First-principles data

With HSE06 hybrid DFT, we obtain for a (101) slab of Ag₄CoSc₅ (P4/mmm) (film 9.6 angstroms in thickness) a calculated band gap of 0.00 eV.

Calculations on a (001) slab of InCu₄Pd₇ (P-1) (film 6.6 angstroms in thickness) with WC yield a calculated band gap of 0.00 eV.

With HISS, we obtain for the (010) surface of LaCoN3 (C2/m) (8.0 Å film) a calculated band gap of 1.48 eV.

Calculations on BiScZrLa₂Sb (Imm2) with HSEsol yield a calculated band gap of 0.00 eV.

With HSE06 hybrid DFT, we obtain for Pb₅Sn₇Au₂Ni₆ (Pm) a calculated band gap of 0.00 eV.

Calculations on a sheet of In3GaSe3S (Pmc21) (1 layer) with HISS yield a calculated band gap of 2.77 eV.

With r2SCAN meta-GGA, we obtain for Ga₂Pt₇Ba₃ (C2/m) a calculated band gap of 0.00 eV.

With HSE12s, we obtain for a (11-20) slab of SnAlTi₄C₂ (P-6m2) (film 7.7 angstroms in thickness) a calculated band gap of 0.00 eV.

With HSE06 hybrid DFT, we obtain for a (001) slab of AuPdMg₃ (Cmcm) (film 9.4 angstroms in thickness) a calculated band gap of 0.00 eV.

With r²SCAN+D3(BJ), we obtain for a (100) slab of AuCs₃Ge₄ (Pmmn) (film 10.7 angstroms in thickness) a calculated band gap of 0.45 eV.

Calculations on AlIn₂N₂P (C2) with HSE06 hybrid DFT yield a calculated band gap of 0.00 eV.

With r2SCAN meta-GGA, we obtain for a (110) slab of MnCs₂Br₆ (Fm-3m) (film 11.2 angstroms in thickness) a calculated band gap of 0.63 eV.

Calculations on a (100) slab of TaSnO₃ (C2) (film 7.7 angstroms in thickness) with HSE06 hybrid DFT yield a calculated band gap of 0.96 eV.

Calculations on TaNa₂CsSe₃S (Cm) with r2SCAN meta-GGA yield a calculated band gap of 2.43 eV.

Calculations on the (100) surface of Sr3Cu2Ga7 (C2/m) (9.1 Å film) with HSE06 hybrid DFT yield a calculated band gap of 0.00 eV.

Calculations on a film with its surfaces parallel to the (100) planes of MnYSiN (film thickness ~7 Å, plane indexed on the ordered lattice) with HSE06 hybrid DFT yield a calculated band gap of 0.00 eV.